Calculated properties

Compound & Symmetry & Case & Functional & Remark & Result \\
\hline
pristine NiSi(010) in the Pnma setting with b as the smallest lattice parameter & - & surface Ni atom (bonded to 5 Si, and to W of the adsorbate; 0.1 Å below the adsorbate-free surface's top heavy atom) beside reacted WCl6 (split into Cl4W (on Ni and Si) and 2 × Cl (on Si)), surface coverage 0.89 nm⁻² & RPBE ΔSCF on r²SCAN+rVV10 geometries & its lab check passed, but had no case like this; the thin slab distorts; the surface is metastable, as it has a lower form; its calibration, in a metal, may not carry over; other products may be lower & Ni 2p3/2 core-electron binding energy (CEBE) from EF on a scale anchored to one measured line 853.19 eV \\
non-crystalline In2O3 & - & O atom (bonded to 3 In at 2.06 to 2.11 Å), quenched structure 4, no defects & r²SCAN with semicore states & such values missed their lab check; a learned potential made the glass & electric quadrupole coupling constant C_Q of the O-17 nucleus 6.09 MHz \\
lone Bi atom on a substrate-free h-BN monolayer having a single vacancy at an B site & - & - & HSE06+rVV10 on r²SCAN+rVV10 geometries & the same calculation in r2SCAN+rVV10 missed its lab check & E_sheet + E_free atom − E_sheet+atom at the most stable site 7.62 eV; ΔE at the most stable site, relative to an adatom on the defect-free sheet -7.44 eV \\
amorphous SiO2 with 4.1 Si-CH3 per nm² & - & etch step (*O)2Si(CH3)2 + H2O(g) → (*O)2Si(CH3)(OH) + CH4(g) (H2O replacing CH3), at the Si that starts bonded to O at 1.64, O at 1.65, C at 1.84 and C at 1.85 Å, whose 1.85 Å bond breaks, 1.45 nm² cell & r²SCAN+rVV10 & may include the release of crowding strain; one patch of a glass that a learned potential made; one site of one small amorphous model & zero-point energy correction to the reaction energy from separated reactants to separated products 0.03 eV \\
Si(001)-(2×1):H with non-rebonded SB steps & - & reaction SnCl4(g) + H* → SnCl3* + HCl(g) (exchange with a surface group; the two bonds swap partners) at a surface Si atom at a step's edge, periodic surface cell, 4.73 nm² & r²SCAN+rVV10 & - & d(Sn–Si) at the TS (bond formed) 2.73 angstrom; d(Cl–H) at the TS (bond formed) 1.75 angstrom; d(Sn–Cl) at the TS (bond cleaved) 2.62 angstrom; d(Si–H) at the TS (bond cleaved) 1.73 angstrom; lower bound on the TS imaginary frequency 829 cm-1 \\
the aqueous reaction SiF3(NHSiH3) + H2SO4 → SiH3(NH2) + SiF3(OS(O)2(OH)) & - & undissociated molecules at 1 mol/L in pure water, no explicit solvent & LC-ωPBE-D3(BJ)/SMD//B3LYP-D4 & checked against only a few measurements & reaction Gibbs energy ΔrG at 25 °C 22.8 kJ mol⁻¹ \\
orthorhombic TaNiB & Cmcm, no. 63 & crystal structure from r2SCAN, cell edges c, a, b in order of increasing length & LAK + Boltzmann transport with a constant mean free path & the same calculation in r2SCAN missed its lab check; so anisotropic that a polycrystal's value can lie far from the mean & 1/(e·abs(mean RH)) at 295 K 3.19 ×10²² cm⁻³; 295 K Hall mobility per nm of MFP 1.15 cm²/(V s) \\
freestanding (-111)-oriented monoclinic ZrO2 (P21/c) thin film with a thickness of 6 cation layers & - & bare, doped with 2 N for O and 1 O vacancy per 44 Å² cell, dopants in the second cation layer & LDA on r²SCAN+rVV10 geometries & the same calculation in r2SCAN+rVV10 missed its lab check & energy change on dopant segregation from the middle of the slab (negative if energetically preferred) -0.153 eV per N \\
wurtzite AlN & P63mc, no. 186 & pair made of a missing aluminum atom and a missing nitrogen atom, charge +3, spin 3/2, about Cs symmetry, nucleus: Al with 4 N at 1.87 to 1.88 Å, 1.88 Å from the atom with the most spin, mean of 2 alike & r²SCAN on HSE06 geometries & a state with opposed spins is lower; the ground state is unsure & ²⁷Al quadrupolar coupling constant -2.25 MHz; local spin population from Voronoi analysis -0.001 electrons \\
reduced-density amorphous InGaZnO4 (ρ = 5.24 g cm⁻³) & - & Zn atom (neighbours O at 1.90, 1.98 and 2.06 Å; H at 1.62 Å; nearest metal Zn at 2.77 Å; 1.62 Å from the defect) at an O vacancy holding two H (charge 0; as two H on metals; the missing O was bonded to 2 In and 2 Zn; nearest metals In at 1.9 Å, In at 2.2 Å, Zn at 2.3 Å, Zn at 2.3 Å and Ga at 3.4 Å) & LAK on r²SCAN geometries & such values missed their lab check; a learned potential made the glass; the sign means little, as η is near 1 & ⁶⁷Zn quadrupolar coupling constant C_Q 25.0 MHz; EFG asymmetry parameter η 0.91 \\
an isolated pair of neutral Al and Rh atoms & - & lowest electronic state found, spin-unrestricted & scalar-relativistic r²SCAN & - & expectation value of the S² operator with the atoms 1.1 Å apart 0.00; expectation value of the S² operator with the atoms 1.2 Å apart 0.00; expectation value of the S² operator with the atoms 1.3 Å apart 0.00; expectation value of the S² operator with the atoms 1.4 Å apart 0.00; expectation value of the S² operator with the atoms 1.5 Å apart 0.00; expectation value of the S² operator with the atoms 1.6 Å apart 0.00 \\
hexagonal Os & P63/mmc, no. 194 & free-standing (0001) slab, 0.86 nm thick,, 4 atomic layers thick, [11-20] transport direction, T = 300 K & RPBE on rescaled r²SCAN geometries & not checked against measurements & width-normalised Sharvin conductance GSh/W 16.2 G₀/nm; G_ballistic/A 1.44 ×10¹⁵ S/m²; Sharvin conductance per unit area relative to the bulk value 1.24; conductivity relative to bulk at the same constant relaxation time 1.09 \\
H_i in a-In-Ga-Zn-O (In:Ga:Zn = 2:1:2) & - & 28 sampled electron trap sites, EF at the CBM & HISS & a learned potential made the glass & proportion of sites with equilibrium charge state +1 93 %; proportion of sites with equilibrium charge state -1 7 % \\
CH3OH* + Cl* → CH3O* + HCl* on Ir(111) (7.8 Cl/nm² precoverage) & - & cell cross-section 1.03 nm^2 & harmonic transition-state theory on optB88-vdW//rev-vdW-DF2 & the same calculation in rev-vdW-DF2 missed its lab check on clean surfaces' barriers; the layer rearranges into a higher form than its reference, and a lower one may exist; the barrier may be too high, as the path starts above the reactants' lowest state; the search may have missed a lower arrangement of the layer & log10 of the forward rate coefficient in s⁻¹ per surface site at 200 °C, for unit coverages of the reactants 0.7; log10 of the forward rate coefficient in s⁻¹ per surface site at 300 °C, for unit coverages of the reactants 2.9; log10 of the forward rate coefficient in s⁻¹ per surface site at 400 °C, for unit coverages of the reactants 4.4; log10(k_rev/s⁻¹) at 300 °C, per site at unit coverages 8.7 \\
bare Cu(111) against SiOCH (modelled by methylated amorphous SiO2 with 2.8 Si-CH3 and 1.4 OH per nm²) & - & initial uptake of bis(ethylcyclopentadienyl)ruthenium after the inhibitor (tert-butyl)(dimethylamino)dimethylsilane (100 Pa; a layer with a one-molecule gap in each cell wherever it stays, which leaves SiOCH with none), precursor supplied at 10 Pa & transition-state theory on rev-vdW-DF2//r²SCAN+rVV10 (no better than guessing on published processes) & this method missed its lab check on sticking probabilities; first steps on ideal surfaces, not a film's selectivity; one patch of a glass that a learned potential made; the limits are for a further step that takes 1 s or no time; the slab may have a lower form; this approach missed its lab check on selectivity; uptake on Cu(111) may be too high; uptake on SiOCH may be too high & lower bound on the uptake rate on Cu(111) relative to that on SiOCH at 150 °C, as log10 12.1; lower bound on the uptake rate on Cu(111) relative to that on SiOCH at 250 °C, as log10 11.2; lower bound on the uptake rate on Cu(111) relative to that on SiOCH at 350 °C, as log10 8.9; upper bound of log_10(r_Cu(111)/r_SiOCH), r = uptake rate, at 150 °C 17.2; upper bound of log_10(r_Cu(111)/r_SiOCH), r = uptake rate, at 250 °C 13.0; upper bound of log_10(r_Cu(111)/r_SiOCH), r = uptake rate, at 350 °C 10.4 \\
aqueous [Ti(C5H7O2)(OH)(H2O)3]²⁺ ion & - & octahedral, singlet, ligand bound by 2 carbonyl O; ligand, in any protonation state: acetylacetonate & ωB97M-V/SMD//B3LYP-D4 with no outer waters & - & E(HOMO) -9.875 eV; LUMO energy (may be a diffuse state) -1.077 eV; continuum solvation energy -841.3 kJ mol⁻¹; total dipole moment (COM origin) 10.35 D \\
an isolated pair of neutral Mg and Cd atoms & - & lowest electronic state found, head-on collision, by centre-of-mass energy & scalar-relativistic LDA & not checked against measurements & internuclear separation at closest approach for E = 1 eV 2.234 angstrom; internuclear separation at closest approach for E = 3 eV 1.948 angstrom; internuclear separation at closest approach for E = 10 eV 1.593 angstrom; internuclear separation at closest approach for E = 30 eV 1.286 angstrom; internuclear separation at closest approach for E = 100 eV 1.002 angstrom; internuclear separation at closest approach for E = 300 eV 0.754 angstrom \\
amorphous ternary oxide containing indium and gallium in a mole ratio of 3 to 1 & - & O atom (bonded to 2 In and 1 Ga; 3.21 Å from the defect) at an O vacancy (charge +2; the missing O was bonded to 3 In and 1 Ga; nearest metals In at 2.4 Å, In at 2.4 Å, In at 2.7 Å, Ga at 3.0 Å and Ga at 3.5 Å) & LAK on r²SCAN geometries & such values missed their lab check; a learned potential made the glass; includes a lasting rearrangement of the glass & electric quadrupole coupling constant C_Q of the O-17 nucleus 4.85 MHz \\
reaction BH3* + Cl* → BH2* + HCl* on the Cu(111) surface & - & - & r²SCAN+rVV10//rev-vdW-DF2 & not checked against measurements & reaction energy E_rxn, non-interacting separate adsorbates 1.95 eV \\
Al-terminated L12 Al3Sc(100) under a thin melt-quenched TiN layer & - & 43 atoms/nm² layer, averaged over 2 samples, 134 Å² surface cell & r2SCAN & not checked against measurements; a learned potential made the layer; so thin a layer can crystallize, which makes the result depend on the cell & k∥-conserving fraction of electron reflection 0.29; R_inter (fraction of electrons reflected into another band) 0.36 \\
gas-phase reaction Ba(NMe2)2 → BaH(NMe2) + MeN=CH2 & - & - & CCSD(T)//PBE0-D3(BJ) & not checked against measurements; the saddle lies below the separated products & single-step enthalpy barrier at 298 K 101.2 kJ mol⁻¹ \\
zinc-blende InP & F-43m, no. 216 & gadolinium dopant on an indium site & r²SCAN+rVV10 & - & dNN(Gd–P) at q = 0 2.68 angstrom; off-center displacement of Gd (charge state 0) 0.16 angstrom \\
formation of the NO⁻ fragment ion from gas-phase Ir(CO)3(NO)⁻ by neutral loss of Ir(CO)3 & - & - & ωB97M-V//ωB97X-D3(BJ) & not checked against measurements & fragmentation energy at 0 K 3.08 eV \\
the reaction MoO(NH2)* → Mo(NH2)* + O* on Mo/N-terminated β-Mo2N(001) & - & - & RPBE//rev-vdW-DF2 & this method puts whole depositions too far uphill & reaction energy E_rxn, non-interacting separate adsorbates 1.68 eV \\
reactant complex of the gas-phase abstraction Co(tmeda)Cl2 + SiH3 → Co(tmeda)Cl + SiH3Cl & - & triplet; tmeda: tetramethylethylenediamine & PBE0-D3(BJ)//ωB97X-D3(BJ) & not checked against measurements; spin-contaminated & enthalpy change from the free reactants at 298 K -88.1 kJ mol⁻¹ \\
amorphous ternary oxide containing indium and gallium in a mole ratio of 1 to 1 & - & Ga atom (bonded to 4 O; 2.41 Å from the defect) at interstitial H (charge -1; as a hydroxyl; nearest metals Ga at 2.4 Å, In at 2.6 Å, Ga at 2.9 Å, Ga at 3.0 Å and Ga at 3.1 Å) & LAK on r²SCAN geometries & such values missed their lab check; a learned potential made the glass; metals trap two of the electrons, and in HSE06 such forms are almost never as stable as charge +1; includes a lasting rearrangement of the glass & ⁷¹Ga C_Q 30.4 MHz \\
monoclinic ordered Ga0.125Al0.875N & Cm, no. 8 & nickel interstitial, chemically ordered alloy & HSE06 & a lower state may be missing; this method missed its lab check on levels & ZPL energy for hole capture by the 0 charge state 2.89 eV; Franck–Condon relaxation energy on hole trapping by the 0 charge state 0.89 eV; average phonon energy ⟨ħω⟩ for hole trapping at a defect of charge 0 69 meV; lower-bound Huang-Rhys factor for capture of a hole by the defect with charge 0 13.0; classical barrier for nonradiative hole capture in charge state 0 1.13 eV; free-to-bound emission peak (radiative hole capture, initial q = 0) 2.00 eV \\
Ge-I & - & pair made of substitutional carbon and a monovacancy, net spin moment: 1 μB for charge -1, 2 μB for charge -2 & HSE06 & the spin is unsure; depends on the cell's size; such energies were too low in their lab check & vertical emission energy for radiative electron capture at charge state -1 0.26 eV; vertical optical ionization energy, electron to the conduction band, initial charge state -2 0.43 eV; vertical PL energy, valence band hole captured by the defect at q = -2 0.36 eV; vertical photoionization energy for hole emission from charge state -1 0.53 eV \\
gas-phase ion-pair formation e⁻ + SnMe3(tBu) → SnMe2(tBu)⁺ + CH3⁻ + e⁻ & - & - & B2GP-PLYP-D3(BJ)//ωB97X-D3(BJ) & not checked against measurements & thermochemical threshold Eth(0 K) 9.10 eV \\
Mo(N(CH3)2)4 adsorbed on Mo(110) precovered with 9.1 NH per nm² & - & cell cross-section 1.75 nm^2 & RPBE//rev-vdW-DF2 & the same calculation in rev-vdW-DF2 missed its lab check on clean surfaces; the layer rearranges into a higher form than its reference, and a lower one may exist & binding energy to the surface (negative if bound) 2.77 eV \\
tetragonal TiAl3 & I4/mmm, no. 139 & migration of the oxygen interstitial, O adjacent to 3 Al and 1 Ti at the highest saddle for diffusion parallel to the (001) plane & r2SCAN & - & lower vibrational energy ħω of O perpendicular to the migration path (host atoms fixed) 54 meV; higher vibrational energy ħω of O perpendicular to the migration path (host atoms fixed) 82 meV \\
bcc Mo(110) / Ir2Si-terminated MnP-type IrSi(101) junction & - & lowest layer listed first, 15 and 4 surface cells matched, strain within 2.7%, close-packed rows parallel & r2SCAN & an idealized interface; a lower structure may exist & Q_Bader/A of the lower Mo 4.0 e/nm²; net Bader charge per area of the upper IrSi -4.0 e/nm² \\